DFT results

Q: What does r2SCAN+rVV10 give for the reaction SnH2* → Sn* + H2(g) (elimination from an adsorbed fragment; the group's H leaves with one of its own H atoms) bridging the two atoms of one dimer (Ge and Ge) on otherwise clean Ge(001)-2×1 (2.56 nm² cell) (remark: the surface rearranged as it relaxed)?
A: The R(H-H) in the transition-state geometry, new bond is 1.12 Å, the transition-state interatomic distance of the Sn–H bond broken in the reaction, smaller of two values is 1.90 Å, the R(Sn-H) in the transition-state geometry, longer of the two bonds broken is 2.04 Å and the minimum possible magnitude of the imaginary frequency at the saddle point is 1106 cm⁻¹.

Task: estimate the r2SCAN+rVV10 result for the reaction H* + H* → H2(g) (recombinative desorption) at two top atoms that face each other across a trough (Ge-H and Sn-H) on H-covered Ge(110) (1.36 nm² cell).
Answer: R(H-H) in the transition-state geometry, new bond 0.77 Å, d(Ge–H) at the TS (bond cleaved) 2.30 Å, d(Sn–H) at the TS (bond cleaved) 2.75 Å and minimum possible magnitude of the imaginary frequency at the saddle point 170 cm⁻¹

Task: estimate the r2SCAN+rVV10 result for the reaction H2O(g) + H* → OH* + H2(g) (exchange with a surface group; the molecule's H atom bonds to the surface group's H atom, and the rest of the molecule stays on the surface) at a surface In atom on otherwise unpassivated InN(11-20) surface (1.40 nm² cell) (remark: the saddle covers only part of the step).
Answer: R(H-H) in the transition-state geometry, new bond 0.76 Å, d(O–H) at the TS (bond cleaved) 2.48 Å, d(In–H) at the TS (bond cleaved) 2.51 Å and minimum possible magnitude of the imaginary frequency at the saddle point 32 cm⁻¹